Calculated properties

Crystal  Case  Method  Remark  Result
reaction of BBr$_{3}$ with HN(CH$_{3}$)$_{2}$ to form BBr$_{2}$N(CH$_{3}$)$_{2}$ and HBr in the gas phase  -  CCSD(T)//ωB97X-D3(BJ)  the same calculation in ωB97M-V missed its lab check on activation energies; its basis overbinds saddles with such heavy atoms, so the barrier is probably too low  activation enthalpy at 298 K relative to the separated reactants on the singlet surface -29.4 kJ mol⁻¹
near-interface W_Zn in an a-Al$_{2}$O$_{3}$/a-InGaZn$_{4}$O$_{7}$ stack  within non-crystalline InGaZn$_{4}$O$_{7}$, 6.9 Å from interface no. 1  HSE06  one site in one model; shallow levels aren't counted  lowest-formation-energy charge state across the whole amorphous InGaZn$_{4}$O$_{7}$ band gap 4 e
P21/c Hf$_{0.5}$Zr$_{0.5}$O$_{2}$ with 3.12% of the cations replaced by Ba and 3.12% by W  fully relaxed Hf$_{15}$Zr$_{15}$BaWO$_{64}$ supercell, one special quasi-random structure  r²SCAN+rVV10  not checked against measurements  tr(ε$_{∞}$)/3 4.84
addition channel of the gas-phase MoOCl$_{4}$ + HF reaction leading to Mo(OH)Cl$_{4}$F  -  ωB97X-D3(BJ)  -  Hirshfeld charge q_Mo in reactant 1 0.82 e; d(H–F) of the reacting bond in the second reactant 0.93 Å; MBO of the reacting H–F bond in reactant 2 0.97
boron in place of silicon close to where SiO$_{2}$ meets the polar surfaces of the 4H polytype of SiC  1.5 Å into the amorphous SiO2 from interface 2, the C face, (000-1), of 4H-SiC against SiO2, at a site bonded to 1 C + 3 O  HSE06  one site in one model  net spin moment of the cell at charge +1 0.00 Bohr magnetons; shortest bond length of the B atom, to O, charge state +1 1.331 Å; IAO charge of the B atom, charge state +1 0.71 e
formation of SiF$_{3}$ and GeH$_{3}$F from SiF$_{4}$ and GeH$_{3}$ via gas-phase abstraction  -  transition-state theory with Eckart tunneling on ωB97M-V//ωB97X-D3(BJ)  -  common logarithm of the high-pressure limiting rate coefficient in cm³ molecule⁻¹ s⁻¹ at 100 °C -36.2; common logarithm of the high-pressure limiting rate coefficient in cm³ molecule⁻¹ s⁻¹ at 200 °C -31.2; common logarithm of the high-pressure limiting rate coefficient in cm³ molecule⁻¹ s⁻¹ at 300 °C -27.9; common logarithm of the high-pressure limiting rate coefficient in cm³ molecule⁻¹ s⁻¹ at 400 °C -25.6
GaAs (110) surface, bare before adsorption, with 11.8 × 10¹⁴ Br atoms/cm² adsorbed  reaction 1/2 Br2(g) → Br(surface), surface area of 1.35 nm² per cell  r²SCAN+rVV10  this method missed its lab check on metals; a rebuilt layer, which a real surface needn't reach  mean reaction energy between zero coverage and this coverage -1.39 eV; mean reaction energy between 8.9 nm⁻² and this coverage -1.01 eV
amorphous In-Ga-Zn-O (In:Ga:Zn = 1:3:6)  O atom (bonded to 1 In and 2 Zn; 3.17 Å from the defect) at interstitial H (charge -1; as a hydroxyl; nearest metals Zn at 2.6 Å, Zn at 2.7 Å, Zn at 2.9 Å, Ga at 3.0 Å and In at 3.2 Å)  r2SCAN  not checked against measurements; a learned potential made the glass; it may ionize in a larger cell; metals trap two of the electrons, and in HSE06 such forms are almost never as stable as charge +1; without the cell's charged background, about 0.2 eV higher per unit of positive charge; with the core hole its sign may differ  O 1s binding energy shift in the initial-state approximation, relative to the O mean in the pristine film -0.56 eV; O 1s binding energy shift without final-state effects, relative to the same atom in the absence of the defect 0.10 eV